DFT results

| crystal | case | functional | remark | ħω_eff, charge state q = -1, along the -1/-2 configuration coordinate [meV] | Franck–Condon shift dFC in charge state -2, from the geometry of charge state -1 [eV] | Huang–Rhys S of the final charge state -2 after a vertical transition at the geometry of charge state -1 | ħω_eff, charge state q = -2, along the -1/-2 configuration coordinate [meV] | full width at half maximum of the emission band at 0 K for electron capture at charge -1 [eV] |
|---|---|---|---|---|---|---|---|---|
| monoclinic ZrO2 | Sr-for-Zr substitution, spin-polarized, total moment 1 μB at charge state -1 and 0 μB at charge state -2 | HSE06 | one charge is never the lowest (negative U); such values missed their lab check | 34 | 1.67 | 43 | 35 | 0.67 |